First-principles data

CrRhO4 (Cmmm); r²SCAN+U; atomic volume: 10.0 A^3/atom
AsCu3F6O2 (C2/m, No. 12); HSE06; calculated energy gap: 0.41 eV
C13H12F3IN2 (P-1); r²SCAN+rVV10; calculated energy gap: 3.59 eV
Cl3FrTl (R-3, No. 148); r²SCAN+rVV10 shifted to the HSE06 gap; calculated absorption edge offset above Eg: 0.64 eV; direct absorption edge (α = 10 μm⁻¹): 2.24 eV; α_dir(589 nm): 0.00 per μm; theoretical maximum power conversion efficiency of a 0.5 μm thick solar cell from direct absorption: 11.6 %
BEu3O9W (P6_3, No. 173); r2SCAN; enthalpy of formation: -2.94 eV per atom
Br5HK6 (C2/m, No. 12); r²SCAN+rVV10; mean K Bader volume: 22.6 Å³; mean H Bader volume: 28.2 Å³; mean Br Bader volume: 47.1 Å³
CaO6PuRa2 (C2/m, No. 12); r2SCAN; shortest Pu–O distance: 2.07 Å; shortest Ca–O distance: 2.32 Å; shortest Ra–O distance: 2.88 Å
Ga2In7Sn2 (C2/m, No. 12); r2SCAN; bare plasma frequency ωpl: 7.37 eV; RMS Fermi velocity: 11.1 ×10⁵ m/s; figure of merit ρ0λ: 10.6 ×10⁻¹⁶ Ω m²; smallest intraband plasma frequency: 6.43 eV; plasma frequency along the direction where it is highest: 8.07 eV; ρλ along the most favorable axis: 9.15 ×10⁻¹⁶ Ω m²